compound	space group	case	functional	remark	result
aqueous reaction in which H2SO5 oxidizes the silicon–silicon bond of SiF2-Si on an edge of the hydrogen-capped ten-silicon cage representing the silicon (100) face	-	multi-step oxidation pathway, 3 extra explicit waters, 1 mol L⁻¹ pre-associated etchant	PBE0-D3(BJ)/SMD//B3LYP-D4	this method missed its lab check	ΔG‡(25 °C, largest rise from reactants or any earlier minimum) 78.1 kJ/mol; log10 of the reaction rate per bond in 1/s from the Eyring equation at 25 °C with the preassociated etchant complex at 1 M -0.9
amorphous Ga-Zn-O with Ga:Zn = 1:5	-	O atom (bonded to 4 Zn; 3.25 Å from the defect) at interstitial H (charge -1; as a hydroxyl; nearest metals Zn at 2.3 Å, Zn at 2.4 Å, Zn at 2.5 Å, Ga at 2.5 Å and Zn at 2.7 Å)	HSE06 on r2SCAN geometries	such values missed their lab check; a learned potential made the glass; metals trap two of the electrons, and in HSE06 such forms are almost never as stable as charge +1; includes a lasting rearrangement of the glass	¹⁷O quadrupole coupling C_Q (eQV_zz/h) 1.17 MHz
α-cristobalite SiO2(101) surface with 4.9 single silanol groups per nm²	-	N atom (in C5H12CuNO; bonded to 3 C and Cu) of the adsorbed product of the step O-H* + Cu(dmap)2 → O-Cu(dmap)* + Hdmap (dmap = 1-dimethylamino-2-propoxo), adsorbed at an areal density of 0.61/nm²	r2SCAN ΔSCF on r2SCAN+rVV10 geometries	its lab check passed, but had no case like this; the product may have lower forms	N 1s binding energy (referenced to the vacuum level of the adsorbate-free surface, calibrated to one measured line) 406.34 eV
wurtzite GaN	-	Fe_Ga-Cd_Ga associate, lowest-energy configuration for each charge state	DD-r2SCAN	the spin is unsure; its two charges lie on unlike sites or axes; not checked against measurements	(1+/0) thermodynamic transition level above the valence band edge 0.29 eV; pressure coefficient of ε(+1/0) − EV -3 meV/GPa; linear pressure coefficient of E_CBM − ε(+1/0) 40 meV/GPa
bare, unpassivated (110) RuAl	-	C atom (bonded to H, C and 2 Co, and to Al of the surface) of intact adsorbed dicobalt hexacarbonyl tert-butylacetylene, adsorbed at an areal density of 1.00/nm²	PBEsol ΔSCF on r2SCAN+rVV10 geometries	not checked against measurements; partly dissociated, with a bond stretched by over 18%; at best metastable, as a reacted form is lower	core-level C 1s binding-energy shift (relative to C bonded to H, C and 2 Co in gaseous CCTBA, after adding the adsorbate-free surface's work function) -1.42 eV
reaction Mo(N(CH3)2)4* → Mo(CH3NCH2)(N(CH3)2)3* + H* on Si-terminated tetragonal MoSi2(112) precovered with 4.8 I per nm²	-	surface cell area 1.65 nm²	optB88-vdW//rev-vdW-DF2	the same calculation in rev-vdW-DF2 missed its lab check on clean surfaces' barriers; the layer rearranges into a higher form than its reference, and a lower one may exist; it binds differently on the clean surface	change in transition-state energy from the clean surface, with both energies relative to the gas 1.45 eV
isolated slab with 6 metal-atom layers built from bulk P21/c HfO2 in the (111) orientation	-	bare, doped with 2 N for O and 1 O vacancy per 49 Å² cell, dopants in the second cation layer	PBEsol on r2SCAN+rVV10 geometries	the same calculation in r2SCAN+rVV10 missed its lab check; includes a lasting rearrangement of the host; includes a move of the O vacancy to the surface	segregation energy relative to the middle of the film (negative if favorable) -0.360 eV per N
interstitial Pd in amorphous Si3N4	-	q = +1, midgap Fermi level, mean over the most stable site in each supercell	HSE06 on r2SCAN geometries	not checked against measurements; a learned potential made the glass; the guest binds to a flaw of the glass in some cells	E_sol vs. isolated Pd atom -1.40 eV
β-Ga2O3	C2/m	Hf on Ga's site next to a vacancy of Ga, charge -1, spin 1/2, on the Ga site with 4 O at a mean 1.84 Å and the Ga site with 4 O at a mean 1.84 Å, about Cs symmetry, nucleus: Ga with 6 O at 1.93 to 2.11 Å, 1.99 Å from the atom with the most spin, mean of 2 alike	PBEsol on HSE06 geometries	this charge is never the stable one	⁶⁹Ga nuclear quadrupole coupling eQV_zz/h 10.4 MHz; spin-up minus spin-down electron count in the atom's Voronoi cell -0.006 electrons
amorphous indium gallium zinc oxide with an atomic ratio of In:Ga:Zn = 3:2:1	-	O atom (bonded to 3 In; 3.78 Å from the defect) at an O vacancy holding two H (charge +2; as one H on metal and a hydroxyl; the missing O was bonded to 2 In, 1 Ga and 1 Zn; nearest metals Zn at 1.8 Å, Ga at 1.9 Å, In at 2.8 Å, In at 2.8 Å and In at 3.2 Å)	r2SCAN meta-GGA	such values missed their lab check; a learned potential made the glass	¹⁷O quadrupole coupling C_Q (eQV_zz/h) 5.01 MHz; EFG tensor asymmetry 0.44
amorphous In-Zn-O with In:Zn = 2:1	-	Zn atom (bonded to 4 O at 1.89 to 2.17 Å), pristine, quenched model 7	HSE06 on r2SCAN geometries	such values missed their lab check; a learned potential made the glass; the sign means little, as η is near 1	⁶⁷Zn NMR quadrupolar coupling parameter C_Q 28.3 MHz
bare TiN(100)	-	C atom (in CH3; bonded to 3 H, and to Ti of the surface) of the adsorbed product of the step AlMe3 → AlMe2* + Me*, coverage 0.86 per nm²	RPBE ΔSCF on r2SCAN+rVV10 geometries	not checked against measurements; the program warned about the relaxation's electronic state; the product may have lower forms	vacuum-referenced C 1s BE shift (adsorbate-free substrate's work function added) from the vapor-phase AlMe3 value for C with bonds to 3 H and Al -3.75 eV